Computed values

| formula | symmetry | system | functional | remark | result |
|---|---|---|---|---|---|
| aqueous conversion of [Ta(O2)(OH)4(H2O)]⁻ (distorted pentagonal bipyramidal, singlet, ligand bound by 2 O) to [TaO(O2)(OH)2(H2O)]⁻ (octahedral, singlet, ligand bound by 2 O) | - | balanced by liquid water; ligand, in any protonation state: peroxide | ωB97M-V/SMD//B3LYP-D4 with no outer waters | not checked against measurements | change in standard Gibbs free energy at 25 °C 10.4 kJ/mol |
| amorphous Ga-Zn oxide (Ga:Zn = 5:1) | - | O atom (bonded to 2 Ga and 1 Zn; 2.80 Å from the defect) at an O vacancy holding one H (charge -1; as H on metal; the missing O was bonded to 3 Ga; nearest metals Ga at 1.3 Å, Ga at 2.0 Å, Ga at 2.4 Å, Ga at 3.0 Å and Ga at 3.5 Å) | r2SCAN | not checked against measurements; a learned potential made the glass; metals trap two of the electrons, and in HSE06 such forms are almost never as stable as charge +1; without the cell's charged background, about 0.2 eV higher per unit of positive charge; with the core hole its sign may differ | initial-state ΔBE(O 1s) vs. the O mean in the defect-free film -0.24 eV; initial-state oxygen 1s core-electron binding energy minus that of the same atom without the defect -0.13 eV |
| WF2⁺ + H dissociation pathway of isolated WHF2⁺ | - | - | ωB97M-V//ωB97X-D3(BJ) | not checked against measurements | dissociation energy at 0 K 2.96 eV |
| 5-atom Mo cluster on the TiN(111) surface terminated with a monolayer of F substituting for the next N layer | - | lowest-lying isomer found, unreacted with the support | r2SCAN+rVV10 | this method missed its lab check; rests on an intact structure that is metastable against reacting with the surface; an idealized termination | cluster binding energy per atom vs. separated adatoms on the surface (positive = bound) 2.36 eV; ΔE per atom relative to bulk metal 3.42 eV; Eb/n relative to isolated gas-phase atoms (positive = bound) 2.56 eV; E_frag (3 + 2 atoms, fragments adsorbed) 4.39 eV |
| fluorite CeO2 | - | interstitial Al atom (Al_{i}) | DD-RSH-CAM | this charge state isn't settled | d_min(Al–O), q = +3 1.77 Å; d_min(Al–O), q = +2 1.77 Å |
| MnCl2(10-14) slab | - | reaction Mn* + pyridine(g) → Mn(py)* (py = pyridine) at a top Mn atom (originally bonded to 5 Cl), A = 1.58 nm² per surface cell | HSE06-D3(BJ)//r2SCAN+rVV10 | not checked against measurements | ΔE of ligand uptake -1.21 eV |
| a-InGaZnO4 obtained at a quenching rate of 270 K ps⁻¹ | - | Zn atom (bonded to 4 O; 3.12 Å from the defect) at an O vacancy holding two H (charge 0; as two H on metals; the missing O was bonded to 1 In, 1 Ga and 2 Zn; nearest metals Ga at 1.9 Å, Zn at 2.1 Å, Zn at 3.1 Å, In at 3.3 Å and In at 3.4 Å) | r2SCAN | such values missed their lab check; a learned potential made the glass; includes a lasting rearrangement of the glass | ⁶⁷Zn quadrupole coupling constant (C_Q) -26.8 MHz; asymmetry parameter of the nuclear quadrupole interaction 0.09 |
| pseudomorphic Cu film on Al(110) | - | 3-monolayer film | r2SCAN+rVV10 | two layers have merged into one denser, buckled layer | work function 4.76 eV; shortest distance between the first layer and substrate Al atoms 2.41 Å; layer-resolved Hirshfeld spin moment per atom of the top layer, absolute value 0.00 μ_B; d-band center of the top layer relative to the Fermi level -2.43 eV |
| AlN | - | Al-site Pt (Pt_{Al}), charge state -3, Pt relaxed off-center | PBEsol | - | minimum principal value of the onsite force-constant tensor Φii of the platinum atom 4.1 eV/Å²; intermediate principal on-site spring constant k_mid of platinum 9.5 eV/Å²; maximum principal value of the onsite force-constant tensor Φii of the platinum atom 17.4 eV/Å² |
| the transition state of the gas-phase reaction Hf(N(CH3)2)3Cp + C6H5OH → Hf(OC6H5)(N(CH3)2)3 + CpH | - | singlet path; second reactant: a molecular model of a phenolic hydroxyl; surface modeled: an oxidised carbon mask, or a resist | ωB97X-D3(BJ) | - | d(Hf–C) of the breaking bond 2.64 Å; Mayer bond order for the Hf-C bond being cleaved 0.77; d(H–O) of the breaking bond 1.33 Å; Mayer bond order for the H-O bond being cleaved 0.29; incipient Hf–O bond distance 2.18 Å; Mayer's bond order for the nascent hafnium-oxygen bond 0.48 |
| dissociation of adsorbed CH3CHCH2 into CH3CCH2* and H* on Si-terminated t-WSi2(112) (tetragonal) | - | - | RPBE//rev-vdW-DF2 | not checked against measurements | ΔrE for separately adsorbed species -0.12 eV |
| GaAs | F-43m | As-site Si at the (111) ESF, q = -1 | PBEsol on rescaled r2SCAN geometries (VASP) | not checked against measurements; uncertain by about 0.005 eV from the potential step across the fault | dopant segregation energy at the site closest to the fault plane, taken from the side of the polar fault with the lower dopant energy, negative values meaning segregation is favored 0.009 eV; dopant segregation energy at the most favorable site near the fault, taken from the side of the polar fault with the lower dopant energy, negative values meaning segregation is favored 0.008 eV |
| the gas-phase reaction NiCl2(cod) → NiCl2 + cod | - | cod: 1,5-cyclooctadiene | PBE0-D3(BJ) | not checked against measurements; a ground state's spin is unsure | bond strength as the dissociation enthalpy at T = 298 K 120.2 kJ/mol; ΔS of reaction at T = 298 K and p = 1 bar 170 J/(mol K) |
| gaseous B(CO)⁻ | - | triplet, anion of: carbonylboron | PBE0-D3(BJ)//ωB97X-D3(BJ) | the singlet is spin-contaminated, so the true gap is probably about twice this | ΔE_elec(singlet − triplet) 0.23 eV |
| disordered RuO2 on Ru(0001) with an OH density of 3.8 nm⁻² (ruthenium native-oxide model) | - | bis(dimethylamino)dimethylsilane adsorbed, slab cell with a surface area of 1.57 nm² | r2SCAN+rVV10 | includes a change of the surface's moments; includes a rearrangement of the surface; one patch of a glass that a learned potential made | closest approach of the molecule's N to any surface Ru atom 2.16 Å; maximum adsorption-induced Si–N bond stretching in the molecule 9 %; Bader charge of the adsorbate 0.33 e |
| a single Mg adatom on Mg(0001) | - | - | r2SCAN+rVV10 | this method missed its lab check on metal adatoms | energy change on adsorbing an isolated atom on the surface (negative if bound) -0.839 eV |